Ga-Zn-O in the amorphous phase (Ga:Zn at. ratio 1:5), Zn atom (bonded to 4 O and 1 H; to 4 O without the defect; 1.77 Å from the defect) at an O vacancy holding one H (charge -1; as H on metal; the missing O was bonded to 1 Ga and 3 Zn; nearest metals Ga at 1.7 Å, Zn at 1.8 Å, Zn at 2.3 Å, Zn at 2.6 Å and Zn at 3.1 Å) by r²SCAN (remark: not checked against measurements; a learned potential made the glass; it may ionize in a larger cell; metals trap two of the electrons, and in HSE06 such forms are almost never as stable as charge +1; without the cell's charged background, about 0.2 eV higher per unit of positive charge; with the core hole its sign may differ) -> Zn 1s BE shift (initial state only) vs. mean Zn BE of the defect-free film 0.10 eV, initial-state Zn 1s core-level shift (CLS) from the same atom's binding energy in the pristine structure 0.33 eV